Calculated properties

compound & space group & case & theory & remark & result & experiment \\
\hline
ordered Hf$_{0.5}$Zr$_{0.5}$O$_{2}$ & Pc & at 5 gigapascals & DFT (PBEsol) & - & electron effective mass 1.33 m_e & - \\
ZrSi$_{3}$O$_{8}$ & C2/m & - & HSEsol & - & theoretical band gap 4.73 eV & - \\
TaNb$_{2}$Ru$_{9}$ & P$\bar{3}$m1 & (10$\bar{1}$0) in-plane biaxial strain of -1.6% & PET-OMat-S (machine-learned potential) & - & energy relative to the unstrained cell 11.16 meV/atom; mean in-plane stress, positive in tension -7.851 GPa & - \\
Cd$_{3}$MnO$_{4}$ & Pm$\bar{3}$m & -4.5% uniaxial strain parallel to [001] & r2SCAN meta-GGA & - & magnetic moment 0.00 μB/atom & - \\
Cu$_{2}$ScAlO$_{4}$ & P$\bar{3}$m1 & - & MACE-MPA-0 (machine-learned potential) & - & shear modulus (Hill average) 49.47 GPa; Young's modulus (Hill average) 132.3 GPa; elastic constant C11 196.4 GPa; elastic constant C12 74.97 GPa; elastic constant C13 87.50 GPa; elastic constant C33 387.2 GPa & - \\
Ca2Cl3Br & P-6m2 & - & PET-OMAD-S+D3(BJ) (machine-learned potential) & - & volume 33.1 Å³/atom & - \\
fluorite-type strontium difluoride & - & (110) in-plane biaxial strain of +0.5% & r2SCAN meta-GGA & - & static dielectric constant 6.7 & unstrained SrF2 (Fm-3m): static permittivity = 6.6 \\
ordered Sn$_{0.1}$Si$_{0.9}$ & I$\bar{4}$m2 & +0.5% uniaxial strain parallel to [001] & DFT (PBEsol) & - & volume 21.3 Å³/atom & - \\
Cd$_{3}$Mg$_{3}$S$_{4}$Se$_{2}$ & P3m1 & - & PET-OMAD-S (machine-learned potential) & - & shear modulus (Hill average) 15.78 GPa; Young's modulus (Hill average) 43.16 GPa; elastic constant C11 76.88 GPa; elastic constant C12 47.48 GPa; elastic constant C13 38.60 GPa; elastic constant C33 85.58 GPa & - \\
CrMnO$_{4}$ & Cmmm & - & DFT-LDA & doubtful: it includes the strain energy of another functional's geometry & formation energy -2.16 eV/atom & - \\
ordered Zr$_{0.25}$Ti$_{0.75}$Si & Pm & ε$_{biax}$ = +3.6% in the (001) plane, all other strains zero & DFT (PBEsol) & - & density of states within about 0.2 eV of the Fermi level 0.334 states/eV per atom; energy relative to the unstrained cell 41.45 meV/atom; mean in-plane stress, positive in tension 11.36 GPa & - \\
CdHg2S3 & P3m1 & - & DFT (PBEsol) & - & density 6.674 g/cm³; mean distance to the nearest neighbour 2.539 Å; lattice constant a 4.154 Å; lattice constant c 10.15 Å; mean distance from the S site to its 4 nearest neighbours 2.542 Å & - \\
Ba$_{4}$InNbO$_{8}$ & C2/m & at 6 gigapascals & r2SCAN meta-GGA & doubtful & electron effective mass 2.30 m_e & - \\
NiBi$_{2}$SiO$_{6}$ & R3 & - & PBE+U & doubtful & hole mass (harmonic mean over directions) 1.384 m_e & - \\
wurtzite InN & P63mc & +1.5% shear strain between [11-20] and [0001] & DFT (PBEsol) & - & energy relative to the unstrained cell 0.529 meV/atom; shear stress 0.703 GPa & - \\
YVO$_{3}$ & Pm$\bar{3}$m & - & PBE+U & not the ground state & density of states within about 0.2 eV of the Fermi level 0.612 states/eV per atom; spin polarisation near the Fermi level 100 %; largest spin moment on one atom 1.486 μB & YVO3 (phase not stated): ordered moment = 1 μB (for V, C-type phase between 77 and 116 K, noncollinear, neutron scattering) \\
ScBN$_{2}$ & P3m1 & - & DFT (PBE) & - & lowest optical phonon at the zone centre (negative if imaginary) 29.50 cm⁻¹; mean electronic relative permittivity 7.616 & - \\
Ni$_{2}$Cu$_{3}$Al & Pm & ε$_{biax}$ = +2.4% in the (001) plane, all other strains zero & DFT (PBE) & - & mean distance to the nearest neighbour 2.533 Å; shortest distance from Ni to its first shell of neighbours 2.467 Å; longest distance from Ni to its first shell of neighbours 2.689 Å & - \\
ordered Ta$_{0.5}$Nb$_{0.5}$C & Pmm2 & - & LAK & - & density of states within about 0.2 eV of the Fermi level 0.788 states/eV per atom & - \\
TaTi2PdSi4 & Pmmm & - & PBE+SOC & - & density of states within about 0.2 eV of the Fermi level 0.694 states/eV per atom & - \\
Ba3ZrTi2O9 & Amm2 & +2% biaxial strain in the (100) plane & DFT (PBE) & - & volume 14.6 Å³/atom & - \\
Sc$_{3}$Ga$_{2}$AlN$_{6}$ & P3m1 & (0001) in-plane biaxial strain of +1.5% & DFT (PBE) & - & volume 13.2 Å³/atom & - \\
CoAl$_{3}$ & Pm$\bar{3}$m & -3% uniaxial strain parallel to [111] & DFT (PBEsol) & - & lowest optical phonon at the zone centre (negative if imaginary) 141.1 cm⁻¹ & - \\
pyrophanite (MnTiO3) & R-3 & -1.5% biaxial strain in the (0001) plane & AM05 & - & magnetic moment 0.00 μB/atom & - \\